Relaxed structures from a DFT study of the aqueous cleavage of the Si-O bond of Si(OH)3-OH by acid hydrolysis with H3O⁺; 6 further explicit waters

They can include metastable forms and fragments. Learned potentials proposed many of the starting structures.

The reactants' complex (19 H, 11 O and 1 Si atoms, charge +1, singlet), relaxed in B3LYP-D4 in a continuum of water:
31
pbc="F F F"
O -1.124 1.543 0.128
Si -1.899 0.208 -0.431
O -2.289 -0.728 0.839
O -3.284 0.561 -1.231
O -0.967 -0.581 -1.522
O 0.777 1.174 2.079
O 0.252 3.088 -1.639
O 1.345 -2.385 0.962
O -0.075 -3.111 -1.043
O 1.358 0.611 -2.088
O 2.434 -0.196 0.327
O -0.294 -1.238 2.632
H -0.685 2.154 -0.517
H -1.607 -0.951 1.519
H -4.029 0.926 -0.731
H 0.071 1.436 1.441
H -0.1 -0.171 -1.796
H 0.938 1.945 2.644
H -0.508 -2.252 -1.272
H 0.779 3.805 -1.252
H -0.256 3.501 -2.356
H 0.775 -2.723 0.173
H 0.701 -2.064 1.673
H -0.796 -3.714 -0.804
H 1.971 0.399 0.963
H 1.102 1.563 -2.054
H 1.795 0.473 -2.942
H 2.12 0.093 -0.563
H 1.834 -1.512 0.646
H -0.455 -1.517 3.547
H 0.118 -0.336 2.667

The products' complex (19 H, 11 O and 1 Si atoms, charge +1, singlet), relaxed in B3LYP-D4 in a continuum of water:
31
pbc="F F F"
O -2.004 2.219 -0.084
Si -0.763 1.765 -1.036
O -0.644 2.778 -2.312
O -1.095 0.273 -1.63
O -2.183 0.476 2.025
O 1.701 -1.575 1.892
O 0.343 -2.594 0.009
O 2.843 0.447 -1.286
O 0.666 1.78 -0.228
O 1.046 -1.331 -2.135
O -2.039 -1.564 0.177
O 0.5 0.827 2.287
H -2.176 1.675 0.724
H -0.367 3.694 -2.16
H -0.341 -0.289 -1.942
H -2.277 -0.365 1.518
H 2.614 -1.407 1.608
H -0.615 -2.275 0.131
H 0.912 -2.184 0.778
H 0.663 -2.167 -0.86
H -2.866 0.466 2.712
H 2.139 1.028 -0.911
H 3.297 0.99 -1.948
H 0.661 1.478 0.721
H 1.313 -0.682 2.084
H 1.25 -1.8 -2.959
H 1.817 -0.728 -1.934
H -2.79 -2.119 -0.086
H -1.898 -0.915 -0.557
H -0.479 0.704 2.375
H 0.772 1.395 3.025

The products' complex (19 H, 11 O and 1 Si atoms, charge +1, singlet), relaxed in B3LYP-D4 in a continuum of water:
31
pbc="F F F"
O -2.702 -0.679 -2.862
Si -1.755 -0.156 -1.637
O -2.621 0.84 -0.691
O -1.102 -1.388 -0.791
O 2.629 -0.9 -0.037
O 1.241 -2.688 -1.229
O 1.013 2.06 1.526
O -1.086 -1.234 1.864
O -0.479 0.587 -2.376
O 1.778 1.346 -1.035
O -1.62 1.426 1.736
O 1.58 -0.561 2.247
H -3.566 -1.068 -2.658
H -2.27 1.112 0.198
H -1.141 -1.384 0.208
H 2.219 -0.829 0.921
H 1.446 -2.769 -2.174
H 1.395 2.889 1.85
H 0.345 -2.27 -1.181
H 2.377 -0.025 -0.488
H 2.117 -1.641 -0.537
H -1.416 -0.31 1.997
H -1.657 -1.811 2.393
H 0.978 1.116 -1.57
H -0.669 1.244 -3.063
H 1.313 1.961 0.592
H 2.355 1.869 -1.612
H -0.694 1.778 1.696
H -2.114 2.008 2.333
H 1.436 0.412 2.176
H 0.669 -0.935 2.204

An intermediate (19 H, 11 O and 1 Si atoms, charge +1, singlet), relaxed in B3LYP-D4 in a continuum of water:
31
pbc="F F F"
O -2.754 -1.361 0.38
Si -1.333 -0.535 0.54
O -0.828 0.515 -0.633
O -0.425 -0.651 1.917
O -0.368 -1.969 -0.12
O 0.874 2.468 0.338
O 2.18 -1.443 -0.327
O 2.842 0.701 1.147
O -2.376 0.877 1.226
O 0.909 -0.406 -2.547
O -0.861 -2.497 -2.613
O -1.182 2.982 2.051
H -2.694 -2.3 0.156
H -0.241 0.178 -1.354
H -0.569 0.018 2.601
H -0.601 -2.275 -1.061
H 0.274 1.839 -0.128
H 0.637 -1.841 -0.114
H 1.14 3.124 -0.326
H 2.842 -2.144 -0.23
H 2.469 -0.69 0.262
H 2.172 1.381 0.893
H 2.711 0.562 2.097
H -3.065 0.629 1.865
H -1.929 1.743 1.561
H 1.368 0.22 -3.126
H 1.581 -0.752 -1.916
H -0.214 -1.814 -2.901
H -0.52 -3.341 -2.947
H -1.661 3.798 1.837
H -0.378 2.984 1.473

An intermediate (19 H, 11 O and 1 Si atoms, charge +1, singlet), relaxed in B3LYP-D4 in a continuum of water:
31
pbc="F F F"
O 1.914 -1.149 -0.639
Si 0.607 -1.908 0.095
O 0.491 -3.553 -0.103
O -0.723 -0.991 0.523
O -0.221 -1.859 -1.675
O 0.786 2.358 0.847
O -2.601 0.633 -0.547
O -1.752 2.771 0.895
O -0.929 0.495 -2.657
O 1.54 0.656 2.632
O 1.37 1.429 -1.445
O 1.231 -1.883 1.709
H 2.66 -1.004 -0.037
H 0.79 -4.075 0.655
H -0.731 -0.74 1.459
H 0.246 -2.374 -2.354
H -0.228 2.508 0.899
H -0.455 -0.973 -2.09
H 1.01 1.985 -0.099
H -3.502 0.277 -0.518
H -2.012 -0.061 -0.159
H -2.127 2.745 1.79
H -2.172 2.016 0.408
H -1.256 0.54 -3.569
H -1.701 0.661 -2.062
H 1.028 0.739 3.451
H 1.054 1.66 1.548
H 0.548 1.277 -1.966
H 1.665 0.513 -1.229
H 1.441 -0.292 2.351
H 2.028 -2.403 1.886
